Computed values

Ruddlesden-Popper Sr4Ti3O10 with 1 Sr replaced by Ca per 2 formula units, SG P1, stress = 0; PBEsol (remark: not checked against measurements); lowest optical phonon frequency ω(Γ) for the 34-atom cell with no LO-TO correction: 54 cm⁻¹; max. optical phonon freq. at Γ (34-atom cell, no NAC): 814 cm⁻¹
perovskite SrZrO3 with 1 Mg_Zr and 2 Ta_Zr substitutions in 8 formula units, most stable of the configurations tested, unstressed P-1 structure; PBEsol (remark: not checked against measurements); lowest optical phonon frequency ω(Γ) for the 40-atom cell with no LO-TO correction: 66 cm⁻¹; max. optical phonon freq. at Γ (40-atom cell, no NAC): 811 cm⁻¹
rutile TiO2 with 2 Al for Ti and 1 Mo for Ti in 16 formula units, lowest arrangement found, stress-free, space group Cm; PBEsol (remark: not checked against measurements); lowest optical phonon frequency ω(Γ) for the 48-atom cell with no LO-TO correction: 54 cm⁻¹; max. optical phonon freq. at Γ (48-atom cell, no NAC): 847 cm⁻¹
perovskite SrZrO3/BaZrO3 (111) superlattice, 1 and 1 cation planes in turn, stress-free, space group Pmn21; PBEsol (remark: not checked against measurements); lowest optical phonon frequency ω(Γ) for the 40-atom cell with no LO-TO correction: 57 cm⁻¹; max. optical phonon freq. at Γ (40-atom cell, no NAC): 780 cm⁻¹
perovskite phase of PbTiO3, coherently strained (111) film, biaxial ε_∥ = -2%, P1 symmetry; PBEsol (remark: not checked against measurements; functionals give different space groups); lowest optical phonon frequency ω(Γ) for the 20-atom cell with no LO-TO correction: 51 cm⁻¹; max. optical phonon freq. at Γ (20-atom cell, no NAC): 805 cm⁻¹
antimony-doped, titanium-deficient rutile TiO2 (4 Sb_Ti and 1 Ti vacancy per 12-formula-unit supercell), zero-stress geometry, most favorable configuration found, SG Pmm2; PBEsol (remark: not checked against measurements; the rutile cell can't hold a distortion that may lower it; its symmetry isn't settled); lowest optical phonon frequency ω(Γ) for the 35-atom cell with no LO-TO correction: 2 cm⁻¹; max. optical phonon freq. at Γ (35-atom cell, no NAC): 858 cm⁻¹
BaTiO3 (perovskite, 8 f.u. cell, 1 La in place of Ba, 1 Al in place of Ti), single SQS, zero stress, space group R3m; PBEsol (remark: not checked against measurements); lowest optical phonon frequency ω(Γ) for the 40-atom cell with no LO-TO correction: 78 cm⁻¹; max. optical phonon freq. at Γ (40-atom cell, no NAC): 778 cm⁻¹